{"formula": "Ge(001) surface with a 2×1 surface unit cell and Cl termination", "case": "reaction BH3(g) + Cl* → BH2* + HCl(g) (exchange with a surface group; the two bonds swap partners) at a surface Ge atom, A = 2.56 nm² per surface cell", "xc": "rev-vdW-DF2//r²SCAN+rVV10", "remark": "not checked against measurements", "adsorption energy before reaction (negative if bound) [eV]": -0.45, "reaction energy (from the separated reactants to the separated products) [eV]": 0.10}
{"formula": "(101) face of α-cristobalite (SiO2) bearing 4.9 single silanols (≡Si–OH) per square nanometre", "case": "reaction Zr-O-H* + TiCl4 → Zr-O-TiCl3* + HCl (next cycle's ligand exchange; following O-H* + ZrCl4 → O-ZrCl3* + HCl and then O-ZrCl3* + H2O → O-ZrCl2(OH)* + HCl and then O-ZrCl2(OH)* + H2O → O-ZrCl(OH)2* + HCl and then O-ZrCl(OH)2* + H2O → O-Zr(OH)3* + HCl; the grafted Zr is bonded to one O and one OH of the surface), in-plane supercell area of 1.63 nm²", "xc": "r²SCAN+rVV10", "remark": "not checked against measurements", "adsorption energy before reaction (negative if bound) [eV]": -1.52, "reaction energy (from the separated reactants to the separated products, at the best site found) [eV]": -0.48}
{"formula": "Ru(10-10) at zero adsorbate coverage", "case": "etch step HF(g) → F (on 1 Ru) + H (on 3 Ru) (HF breaking its H-F bond), surface area of 0.92 nm² per cell", "xc": "r²SCAN+rVV10", "remark": "not checked against measurements; its electronic state is in doubt; r2SCAN+rVV10's magnetism here may be an artefact", "adsorption energy before reaction (negative if bound) [eV]": -0.53, "reaction energy (from the separated reactants to the product) [eV]": -1.20}
{"formula": "Ge(001) surface with a 2×1 surface unit cell and H termination", "case": "reaction GeH4(g) + H* → GeH3* + H2(g) (exchange with a surface group; the molecule's Ge atom gives one of its own H atoms to the leaving group, and takes the surface's) at a surface Sn atom next to Ge, A = 2.56 nm² per surface cell", "xc": "RPBE//r²SCAN+rVV10", "remark": "not checked against measurements", "adsorption energy before reaction (negative if bound) [eV]": 0.18, "reaction energy (from the separated reactants to the separated products, at the best site found) [eV]": -0.40}
{"formula": "fluorinated α-Al2O3(0001) with 10.2 F/nm²", "case": "ligand transfer F* + Al(CH3)3 → CH3* + AlF(CH3)2, which hands CH3 to a top Al atom (originally bonded to 2 O and 2 F; already with 1 CH3 in place of as many F), surface area of 1.37 nm² per cell", "xc": "HSE06-D3(BJ)//r²SCAN+rVV10", "remark": "not checked against measurements; the starting surface has a lower form", "adsorption energy before reaction (negative if bound) [eV]": -1.39}
{"formula": "(0001) facet of LaF3", "case": "ligand transfer F* + TaCl5 → Cl* + TaFCl4, which hands Cl to a top La atom (originally bonded to 9 F), surface area of 1.33 nm² per cell", "xc": "r²SCAN+rVV10", "remark": "not checked against measurements; other bonds change too", "adsorption energy before reaction (negative if bound) [eV]": -1.90, "reaction energy (from the separated reactants to the separated products) [eV]": -0.46, "reaction energy (from the separated reactants to the adsorbed products, before desorption) [eV]": -2.46, "desorption energy of the gaseous product [eV]": 1.99}
{"formula": "ScF3(100) at its fivefold site", "case": "ligand transfer F* + In(CH3)3 → CH3* + InF(CH3)2, which hands CH3 to a top Sc atom (originally bonded to 5 F), surface area of 1.62 nm² per cell", "xc": "r²SCAN+rVV10", "remark": "not checked against measurements", "adsorption energy before reaction (negative if bound) [eV]": -1.66, "reaction energy (from the separated reactants to the separated products, in the surface's lowest form found) [eV]": 1.50}
{"formula": "(111) facet of CdF2", "case": "ligand transfer F* + AlCl(CH3)2 → Cl* + AlF(CH3)2, which hands Cl to a top Cd atom (originally bonded to 7 F), surface area of 1.50 nm² per cell", "xc": "RPBE//r²SCAN+rVV10", "remark": "not checked against measurements", "adsorption energy before reaction (negative if bound) [eV]": -0.74, "reaction energy (from the separated reactants to the separated products) [eV]": -0.74}
{"formula": "Si(100)-(2×1), with one H on each dimer atom", "case": "reaction Si-H* + AlH3(NMe3) → Si-AlH2(NMe3)* + H2 (ligand exchange on a hydrogen-ended surface), 1.18 nm² cell", "xc": "RPBE//r²SCAN+rVV10", "remark": "not checked against measurements", "adsorption energy before reaction (negative if bound) [eV]": 0.27, "reaction energy (from the separated reactants to the separated products) [eV]": -0.01, "reaction energy (from the separated reactants to the adsorbed products, before desorption) [eV]": 0.21}
{"formula": "Si0.5Ge0.5(100)-(2×1) slab with every dimer atom bonded to a single Cl", "case": "etch step Cl(g) → Cl (on its neighbour Si), with none of the surface's bonds parted (the first reaction of Cl• near the Ge-Si back bond of (*Si)2(*SiCl)GeCl), near the site: one Si atom starts bonded to Si at 2.35, Ge at 2.38, Ge at 2.40, Ge at 2.40 Å, 1.22 nm² cell", "xc": "RPBE//r²SCAN+rVV10", "remark": "not checked against measurements; one random arrangement of the alloy; without the halogen atom's spin-orbit coupling", "adsorption energy before reaction (negative if bound) [eV]": -0.15}
{"formula": "AlN(10-10) with OH and H coadsorbed on all surface Al and N sites, respectively (one per site)", "case": "reaction O-H* + TiCl4 → O-TiCl3* + HCl (first ligand exchange), in-plane supercell area of 0.93 nm²", "xc": "RPBE//r²SCAN+rVV10", "remark": "not checked against measurements", "adsorption energy before reaction (negative if bound) [eV]": 0.01, "reaction energy (from the separated reactants to the separated products, at the best site found) [eV]": 0.08}
{"formula": "bare monoclinic HfO2(-111)", "case": "reaction WCl5 → WCl4* + Cl* (dissociative adsorption), A = 1.31 nm² per surface cell", "xc": "RPBE//r²SCAN+rVV10", "remark": "not checked against measurements", "adsorption energy before reaction (negative if bound) [eV]": -1.45, "reaction energy (from the separated reactants to the product) [eV]": -1.33, "reaction energy (from the separated reactants to the product, at the best site found) [eV]": -1.34}
{"formula": "amorphous Si2N2O with 1.7 NH2, 3.4 OH and 3.4 NH per nm²", "case": "reaction NH2* + H2S → SH* + NH3 (surface group's replacement), in-plane supercell area of 1.18 nm²", "xc": "RPBE//r²SCAN+rVV10", "remark": "not checked against measurements; one patch of a glass that a learned potential made", "adsorption energy before reaction (negative if bound) [eV]": -0.01}
{"formula": "pristine (110) facet of rutile-phase SnO2", "case": "etch step CH2F2(g) → CH2F (on 1 O and 1 Sn) + F (on 1 Sn) (CH2F2 breaking its C-F bond), simulation cell of 1.29 nm²", "xc": "rev-vdW-DF2//r²SCAN+rVV10", "remark": "not checked against measurements; sensitive to the slab's thickness", "adsorption energy before reaction (negative if bound) [eV]": -0.72, "reaction energy (from the separated reactants to the product) [eV]": -2.04}
{"formula": "a-Si3N4 with 4.3 NH2/nm² and 4.3 NH/nm²", "case": "etch step (*N)3SiF + HF(g) → (*N)2SiF2 + *NH (HF breaking the Si-N back bond, with a neighbouring group of the surface as the proton's relay), reacting Si: initial d(Si-F) = 1.60 Å, d(Si-N) = 1.73, 1.76, 1.78 Å, 1.78 Å bond broken, 1.16 nm² supercell", "xc": "HSE06-D3(BJ)//r²SCAN+rVV10", "remark": "not checked against measurements; one patch of a glass that a learned potential made; one site of one small amorphous model; the surface is metastable, as it has a lower form", "adsorption energy before reaction (negative if bound) [eV]": -0.78}
{"formula": "otherwise H-covered 4H-SiC(0001)", "case": "reaction H(g) + NH2* → NH* + H2(g) (abstraction by a radical) at a surface Si atom, a neighbouring Si bears H, 0.98 nm² cell", "xc": "rev-vdW-DF2//r²SCAN+rVV10", "remark": "not checked against measurements", "adsorption energy before reaction (negative if bound) [eV]": -0.09, "reaction energy (from the separated reactants to the adsorbed products, before desorption) [eV]": 0.18, "desorption energy of the gaseous product [eV]": 0.05}
{"formula": "hydroxylated β-Ga2O3(010) with 5.8 terminal and 5.8 bridging OH/nm²", "case": "reaction O-GaEt2* + O3 → O-GaEt(OOOEt)* (oxidant's insertion; following O-H* + GaEt3 → O-GaEt2* + C2H6; the grafted Ga is bonded to one O and one OH of the surface), A = 1.37 nm² per surface cell", "xc": "ωB97M-V//r²SCAN+rVV10", "remark": "not checked against measurements; an electron probably moves on adsorption; its electronic state is in doubt; the surface has already gained unpaired spins", "adsorption energy before reaction (negative if bound) [eV]": -1.26}
{"formula": "clean GaN(10-10)", "case": "reaction Ga(CH3)3(g) → Ga(CH3)2* + CH3* (dissociative adsorption; Ga(CH3)2 goes to the N atom and CH3 to the Sc atom) at two bonded surface atoms (bare Sc and bare N), 1.32 nm² cell", "xc": "ωB97M-V//r²SCAN+rVV10", "remark": "not checked against measurements", "adsorption energy before reaction (negative if bound) [eV]": -2.39}
{"formula": "bare rutile TiO2(110)", "case": "ligand transfer O* + Hhfac → O-H* + hfac*, which hands hfac to a top Ti atom (originally bonded to 5 O), 1.15 nm² cell", "xc": "HSE06-D3(BJ)//r²SCAN+rVV10", "remark": "not checked against measurements; sensitive to the slab's thickness", "adsorption energy before reaction (negative if bound) [eV]": -1.21, "reaction energy (from the separated reactants to the product) [eV]": -1.32, "reaction energy (from the separated reactants to the product, in the surface's lowest form found) [eV]": -2.19}
{"formula": "hydroxylated hexagonal La2O3(0001), with 10.0 OH per nm²", "case": "reaction O-AlCl2* + H2O → O-AlCl(OH)* + HCl (co-reactant's ligand exchange; following O-H* + AlCl3 → O-AlCl2* + HCl; the grafted Al is bonded to one O and one OH of the surface), 1.20 nm² cell", "xc": "r²SCAN+rVV10", "remark": "not checked against measurements", "adsorption energy before reaction (negative if bound) [eV]": -0.90}
{"formula": "bare Ti(0001)", "case": "reaction AlMe3 → AlMe2* + Me* (dissociative adsorption), 1.19 nm² cell", "xc": "rev-vdW-DF2//r²SCAN+rVV10", "remark": "not checked against measurements; its electronic state is in doubt; r2SCAN+rVV10's magnetism here may be an artefact", "adsorption energy before reaction (negative if bound) [eV]": -2.54, "reaction energy (from the separated reactants to the product, at the best site found) [eV]": -2.80}
{"formula": "unpassivated TiN(100) surface", "case": "reaction H2S → SH* + H* (dissociative adsorption), A = 1.16 nm² per surface cell", "xc": "RPBE//r²SCAN+rVV10", "remark": "not checked against measurements; its electronic state is in doubt", "adsorption energy before reaction (negative if bound) [eV]": -0.03, "reaction energy (from the separated reactants to the product) [eV]": -0.14, "reaction energy (from the separated reactants to the product, at the best site found) [eV]": -0.28}
{"formula": "bare GaAs(110)", "case": "reaction H2 → H* + H* (dissociative adsorption), 1.35 nm² cell", "xc": "HSE06-D3(BJ)//r²SCAN+rVV10", "remark": "not checked against measurements", "adsorption energy before reaction (negative if bound) [eV]": -0.11, "reaction energy (from the separated reactants to the product) [eV]": 0.35, "reaction energy (from the separated reactants to the product, at the best site found) [eV]": -0.22}
{"formula": "Mo2N(001) (β phase, bare surface)", "case": "etch step *Mo + *NH2 + HF(g) → *Mo-F + NH3(g) (HF turning NH2 into NH3; once the site has reacted with 2 HF), surface area of 1.44 nm² per cell", "xc": "RPBE//r²SCAN+rVV10", "remark": "not checked against measurements; its electronic state is in doubt; r2SCAN+rVV10's magnetism here may be an artefact; the surface is metastable, as it has a lower form", "adsorption energy before reaction (negative if bound) [eV]": -0.33, "reaction energy (from the separated reactants to the separated products) [eV]": 0.11, "reaction energy (from the separated reactants to the separated products, at the best site found) [eV]": -0.17, "reaction energy (from the separated reactants to the adsorbed products, before desorption) [eV]": -1.02}